Calculated properties

RuCu2Al6 (I4/mmm); rev-vdW-DF2; DOS within ~0.2 eV of EF: 0.427 states/eV per atom
Ti2CoCu (P4/mmm), uniaxial ε_[100] = +2%, ε⊥ = 0; PBE; DOS within ~0.2 eV of EF: 1.185 states/eV per atom; mean Fermi velocity ⟨vF⟩: 2.654 10⁵ m/s
CrSe2 (P-3m1); r²SCAN; DOS within ~0.2 eV of EF: 0.502 states/eV per atom; mean Fermi velocity ⟨vF⟩: 4.633 10⁵ m/s; spin polarization ratio near the Fermi energy: 49.94 %; maximum atom-resolved spin moment: 2.916 Bohr magnetons
IrRhNiAl3 (P3m1); vdW-DF-C09; DOS within ~0.2 eV of EF: 0.528 states/eV per atom
WMo2GeSi5 (Cm); LDA; DOS within ~0.2 eV of EF: 0.098 states/eV per atom
TiNbO4 (Cmmm); LDA; DOS within ~0.2 eV of EF: 0.595 states/eV per atom
α-manganese telluride (P63/mmc); revTPSS (remark: not the ground state); DOS within ~0.2 eV of EF: 0.556 states/eV per atom; mean Fermi velocity ⟨vF⟩: 4.525 10⁵ m/s; spin polarization ratio near the Fermi energy: 12.82 %; maximum atom-resolved spin moment: 3.885 Bohr magnetons [lab value: ordered moment 5 μB (NiAs type, for Mn)]
TiVO4 (Cmmm), +3% biaxial strain in the (001) plane; PBE (remark: doubtful: the average over energy may be far from the value at the Fermi level itself, and can even change the other way); DOS within ~0.2 eV of EF: 0.430 states/eV per atom
ordered Hf0.5Ti0.5N (P4/mmm); WC; DOS within ~0.2 eV of EF: 0.392 states/eV per atom; mean Fermi velocity ⟨vF⟩: 7.658 10⁵ m/s
NiPdGe2 (Pmn21), -4.5% equibiaxial strain in (001); r²SCAN+rVV10; DOS within ~0.2 eV of EF: 0.381 states/eV per atom
MoSiC2 (P63mc); PBEsol; DOS within ~0.2 eV of EF: 0.350 states/eV per atom
Ru4GeSi3 (Pm), on the lattice of Pt4GeSi3; PBE; DOS within ~0.2 eV of EF: 0.978 states/eV per atom
TiC (titanium carbide) (Fm-3m), with the lattice vectors of VC; rev-vdW-DF2; DOS within ~0.2 eV of EF: 0.134 states/eV per atom
ordered Hf0.5Ti0.5 (Pm-3m); PBEsol; DOS within ~0.2 eV of EF: 2.140 states/eV per atom; mean Fermi velocity ⟨vF⟩: 3.053 10⁵ m/s; ΔE relative to C2: 110.0 meV/atom
AuPb4 (Ccce), orthorhombic Ccce starting geometry; MS2; DOS within ~0.2 eV of EF: 0.477 states/eV per atom
CoNiCu (Imm2); r²SCAN; DOS within ~0.2 eV of EF: 0.944 states/eV per atom; mean Fermi velocity ⟨vF⟩: 2.953 10⁵ m/s; spin polarization ratio near the Fermi energy: -70.14 %; maximum atom-resolved spin moment: 1.924 Bohr magnetons
NiSi (Pmmn), at 8 GPa; PW91; DOS within ~0.2 eV of EF: 0.273 states/eV per atom; mean Fermi velocity ⟨vF⟩: 5.811 10⁵ m/s
In3AlSb3As (Pmmm); LDA; DOS within ~0.2 eV of EF: 0.518 states/eV per atom
ZrTiSn2 (Pmn21), -2.25% biaxial strain in the (010) plane, other dimensions held; r²SCAN (remark: doubtful); DOS within ~0.2 eV of EF: 0.335 states/eV per atom
NbMoRuCo (Pmmm), -0.5% biaxial strain in the (100) plane; PBEsol; DOS within ~0.2 eV of EF: 1.091 states/eV per atom; mean Fermi velocity ⟨vF⟩: 4.453 10⁵ m/s; elastic strain energy: 0.635 meV/atom; mean in-plane normal stress in the tension-positive convention: -1.296 GPa
4H-gold (P63/mmc), initialized in the P63/mmc phase; RPBE; DOS within ~0.2 eV of EF: 0.288 states/eV per atom; mean Fermi velocity ⟨vF⟩: 13.59 10⁵ m/s; ΔE vs. FCC: -0.26 meV/atom
B2 AuZn (Pm-3m); PBE; DOS within ~0.2 eV of EF: 0.240 states/eV per atom; mean Fermi velocity ⟨vF⟩: 15.23 10⁵ m/s
Ti2GaSeS2 (C2); r²SCAN; DOS within ~0.2 eV of EF: 0.597 states/eV per atom
PbGe (P63mc); rSCAN; DOS within ~0.2 eV of EF: 0.103 states/eV per atom